DFT results

HSE predicts that the complex formed by O substituting for N and Ti substituting for Al in wurtzite aluminum nitride (charge 0, spin 1, about Cs symmetry, nucleus: Ti with 3 N at 2.06 to 2.14 Å and 1 O at 2.16 Å, part of the defect and with the most spin) (remark: transition-metal guests' couplings missed their lab check; the orbital term is left out, and may be large) has a dipolar hyperfine constant T for ⁴⁷Ti (A∥ = a_iso + 2T) of -2.69 MHz.
r2SCAN on HSE06 geometries predicts that the complex formed by C substituting for O and Hf substituting for Al in alpha-alumina (R-3c, no. 167) (charge 0, spin 1/2, about C1 symmetry, nucleus: O with 4 Al at 1.85 to 2.01 Å, 2.67 Å from the atom with the most spin) (remark: in a test radical the isotropic part was over 25% off the all-electron value) has an isotropic part of the ¹⁷O hyperfine tensor of -14.4 MHz and a ¹⁷O anisotropic hfi parameter (A∥ − a)/2 of -5.61 MHz.